Simulation summary

1. MnFe3CoNi (P4mm): r2SCAN calculated band gap 0.0 eV
2. Ni3CoPd2Ir2Si4 (Fmm2): PBEsol calculated band gap 0.0 eV
3. irarsite (IrAsS) (P213): TASK calculated band gap 2.2 eV
4. CuV4Te8 (F-43m), (001) slab, 10.7-Å-thick slab: HSE06 calculated band gap 0.0 eV
5. YRh2B2C (I4/mmm), (100) surface, 9.4 Å film: HSEsol calculated band gap 0.0 eV
6. Mn3Ba2As2O2 (I4/mmm), (100) slab, 3.9-Å-thick slab: HSE06 (remark: not the ground state) calculated band gap 0.0 eV
7. PtRh2 (P-3m1): HSE03+SOC calculated band gap 0.0 eV
8. Ga2CuSc (Cmcm), (001) slab, 9.5-Å-thick slab: HSE06 calculated band gap 0.0 eV